DFT results

Compound	Space group	Theory	Result
Sb4Si3S12	P23	r2SCAN	theoretical density 2.19 g/cm3; energy above the lowest-energy combination of other phases 562 meV per atom; E_coh per atom 3.10 eV per atom
monoclinic PON	No. 5	r2SCAN+rVV10	V/N 15.0 Å3/atom
rhombohedral SrCs₄Cl₆	No. 167	PBEsol, fully quasi-harmonic	direction-averaged CLTE (PBEsol, full QHA, T = 300 K) 76.2 ppm/°C
orthorhombic ordered Hf₀.₅Zr₀.₅I₃	No. 31	HSE06	calculated direct gap E_g^dir 0.92 eV
orthorhombic Fe₂YGdO₆	No. 26	r2SCAN+U	formation energy per atom -2.80 eV per atom
Zr4Pt2N	Fd-3m	r2SCAN	magnetic moment per atom 0.00 μ_B/atom
tetragonal V₂ThBaO₈	No. 119	r2SCAN	V/N 15.7 Å3/atom
Cr5O12	P622	r2SCAN+U	highest magnetic moment on any atom 2.38 μB; spontaneous magnetization 0.28 T; magnetic energy difference ΔE = E_other − E_FM (lowest-energy other order) 2 meV per magnetic atom
orthorhombic OsCl₄	No. 65	r2SCAN	highest magnetic moment on any atom 1.06 μB; spontaneous magnetization 0.00 T; magnetic energy difference ΔE = E_other − E_FM (lowest-energy other order) -7 meV per magnetic atom
olivine FeLiAsO₄	-	r2SCAN+U	magnetic moment per atom 0.00 μ_B/atom
AgI8Br	P1	r2SCAN+rVV10	formation energy per atom -0.09 eV per atom
monoclinic TaScSr₂N₄	No. 10	HSE06	formation energy per atom -1.23 eV per atom